{"compound": "Ni5PTe2", "space_group": "I4/mmm, no. 139", "method": "HSE06", "calculated energy gap [eV]": 0.00}